Mo2SSe3, sheet, -0.8% biaxial strain in its plane | DFT-LDA (remark: doubtful) | conduction-band effective mass 0.64 m0
HfZr3O8 (I-42m, tetragonal), biaxially strained by -1.5% in the (110) plane | DFT (PBEsol) | conduction-band effective mass 0.76 m0
ScGaAl2N4 (Pm, monoclinic), biaxially strained by +0.8% in the (001) plane | DFT-LDA | conduction-band effective mass 0.31 m0
SrSc2B2O7 (R32, rhombohedral), at the lattice parameters of BaSc2B2O7 | r²SCAN+rVV10 | conduction-band effective mass 0.62 m0